First-principles data

- amorphous SiO2 with 4.1 × 10¹⁴ F atoms/cm², Mo(CO)6 adsorbed, 1.45 nm² supercell: optB88-vdW//r2SCAN+rVV10 (remark: not checked against measurements; one patch of a glass that a learned potential made; the slab has a lower form) energy of molecular adsorption, with negative values meaning bound -0.83 eV
- amorphous Si3N4 with 4.3 NH2 and 4.3 NH per nm², dimethylbis(methylcyclopentadienyl)hafnium adsorbed, 2.33 nm² cell: ωB97M-V//r2SCAN+rVV10 (remark: not checked against measurements; one patch of a glass that a learned potential made; the slab has a lower form) energy of molecular adsorption, with negative values meaning bound -0.97 eV
- bare Ru(0001), tricarbonyl(1,3-cyclohexadiene)ruthenium adsorbed on a full inhibitor layer of 3-hexyne (bound by hexyne → C6H9* + ½ H2; 3.2 per nm²), 1.57 nm² cell: rev-vdW-DF2//r2SCAN+rVV10 (remark: not checked against measurements) energy of molecular adsorption, with negative values meaning bound -0.41 eV
- W (110), bare, tetrakis(dimethylamido)hafnium adsorbed on a full inhibitor layer of hexafluoroacetylacetone (enol) (bound by Hhfac → C5HO2F6* + ½ H2; 2.0 per nm²), less one molecule per cell,, 1.48 nm² supercell: r2SCAN+rVV10 (remark: not checked against measurements) energy of molecular adsorption, with negative values meaning bound -1.44 eV
- bare amorphous Al2O3 surface, HfCl4 adsorbed on a full inhibitor layer of (dimethylamino)trimethylsilane (bound by SiMe3(NMe2) → SiC4H12N* + CH3*; 0.9 per nm²), 1.11 nm² supercell: r2SCAN+rVV10 (remark: not checked against measurements; includes a rearrangement of the surface; one patch of a glass that a learned potential made) energy of molecular adsorption, with negative values meaning bound -2.43 eV
- clean TiN(100), HfI4 adsorbed, 1.16 nm² supercell: rev-vdW-DF2//r2SCAN+rVV10 (remark: not checked against measurements) energy of molecular adsorption, with negative values meaning bound -3.45 eV
- amorphous HfO2 with 6.7×10¹⁴ OH/cm², trimethylgallium adsorbed, 1.19 nm² supercell: rev-vdW-DF2//r2SCAN+rVV10 (remark: not checked against measurements; one patch of a glass that a learned potential made) energy of molecular adsorption, with negative values meaning bound -0.89 eV